First-principles data

TPSS gives monoclinic In3TeSeS (Cm) a hole effective mass (harmonic mean over directions) of 0.264 mₑ.
WC gives NaTlO (P63mc) (+1% biaxial strain in the (0001) plane) a hole effective mass (harmonic mean over directions) of 1.637 mₑ.
mBJ gives LiLaW2O8 (I-4) (remark: doubtful) a hole effective mass (harmonic mean over directions) of 4.088 mₑ.
MS2 gives parascandolaite (MgKF3) (remark: doubtful) a hole effective mass (harmonic mean over directions) of 2.556 mₑ.
PBE gives monoclinic CdSiO3 (C2/m) (remark: doubtful) a hole effective mass (harmonic mean over directions) of 1.387 mₑ.
mBJ predicts that monoclinic HgPbSe2 (Cm) has a hole effective mass (harmonic mean over directions) of 0.604 mₑ.
LDA gives Ga5Al3P3As5 (P3m1) a hole effective mass (harmonic mean over directions) of 0.203 mₑ.
AM05 gives orthorhombic ZrSi2O6 (C222) (remark: doubtful) a hole effective mass (harmonic mean over directions) of 2.012 mₑ.
PBE gives tetragonal SnGeC14 (P-4m2) a hole effective mass (harmonic mean over directions) of 0.371 mₑ.
LAK predicts that orthorhombic AgNaS (Pnma) (remark: doubtful) has a hole effective mass (harmonic mean over directions) of 0.374 mₑ.
PBE gives monoclinic Ga2InScO6 (Cm) (+3% equibiaxial strain in (001), other strain components zero) (remark: doubtful) a hole effective mass (harmonic mean over directions) of 4.956 mₑ.
PBE predicts that rhombohedral NbKO3 (R3m) (+1.6% equibiaxial strain in (0001), other strain components zero) (remark: doubtful) has a hole effective mass (harmonic mean over directions) of 1.779 mₑ.
PBE predicts that trigonal YLa5O9 (P3m1) (remark: doubtful) has a hole effective mass (harmonic mean over directions) of 4.501 mₑ.
PBEsol predicts that tetragonal Ga2InP3 (I-4m2) (under uniaxial strain of -1.2% in the [100] direction) has a hole effective mass (harmonic mean over directions) of 0.188 mₑ, a strain energy per atom of 1.161 meV atom⁻¹ and a uniaxial stress (tension positive) of -1.435 GPa.
PBE gives trigonal Ba2NF (P-3m1) (+1.5% equibiaxial strain in (0001)) a hole effective mass (harmonic mean over directions) of 2.542 mₑ, a strain energy per atom of 3.491 meV atom⁻¹ and a mean in-plane normal stress in the tension-positive convention of 1.641 GPa.
LDA predicts that orthorhombic BiBaO2Cl (Cmcm) (-1% equibiaxial strain in (001)) has a hole effective mass (harmonic mean over directions) of 2.383 mₑ, a strain energy per atom of 1.287 meV atom⁻¹ and a mean in-plane normal stress in the tension-positive convention of -1.028 GPa.